First-principles data

compound, space group, functional, remark, formation energy per atom [eV atom⁻¹]
YZrZnCd, I4/mmm, MS-PBEl, -, -0.26
WNbRuNi, Pmmm, optPBE-vdW, -, -0.08
Ta4Nb2C3, P31m, r2SCAN, -, -0.70
SnPb5Si2, I-4, r²SCAN+SOC, doubtful: it includes the strain energy of another functional's geometry, 0.28